At the vdW-DF2 level, ordered NaTa0.75Nb0.25O3 in Im-3m shows an average volume per atom of 13 Å³ per atom.
At the PET-OMat-S (machine-learned potential) level, Mg2ZnO3 in Cc (+2.4% biaxial strain in the (001) plane) shows an energy difference ΔE with respect to the unstrained lattice of 10.22 meV atom⁻¹ and a direction-averaged in-plane stress σip (positive for tension) of 5.402 GPa.
At the PBEsol level, In3GaNAs3 in P3m1 shows a frequency of the lowest Γ-point optical mode (negative values denote imaginary frequencies) of 33.60 cm^-1.
According to PBEsol, MnHfSb2 in P-3m1 has an average volume per atom of 21 Å³ per atom.
According to PBEsol, SnGe4C in Imm2 (at 3 GPa) (remark: without LO-TO splitting) has a top zone-centre optical mode of 521 cm^-1.
According to PET-OMat-S (machine-learned potential), ordered CdS0.2Te0.8 in I-4 (+3.38% shear strain between [001] and [110]) (remark: without LO-TO splitting) has a top zone-centre optical mode of 235 cm^-1.
At the PET-OMat-S (machine-learned potential) level, Ta3Ge2Sn in P3m1 (remark: doubtful: the cell is unstable against strain in DFT) shows an elastic tensor component C11 of 105.4 GPa, an elastic tensor component C12 of 133.2 GPa, an elastic tensor component C13 of 47.30 GPa, an elastic tensor component C33 of 99.05 GPa and an elastic tensor component C44 of 11.39 GPa.
According to vdW-DF-C09, SrGeSe2 in Cm has a ΔEf of -1.3 eV atom⁻¹.
According to r2SCAN+D3(BJ), RePtMo2S8 in P-6m2 has a frequency of the lowest Γ-point optical mode (negative values denote imaginary frequencies) of 17.08 cm^-1.
According to rVV10, NbS2 in P63/mmc has a mean density of states in a window of roughly ±0.4 eV centred on EF of 0.624 states/eV per atom.
At the HSE06 level, LaCo2SiGe in I4mm shows a calculated band gap of 0.0 eV.
At the PET-OMat-S (machine-learned potential) level, ordered Rb0.5Na0.5LiS in P4mm shows a shear modulus (VRH average) of 12.84 GPa, a Young's modulus E in the Hill approximation of 32.58 GPa, an elastic tensor component C11 of 58.63 GPa, an elastic tensor component C12 of 3.81 GPa, an elastic tensor component C13 of 13.91 GPa and an elastic tensor component C33 of 33.54 GPa.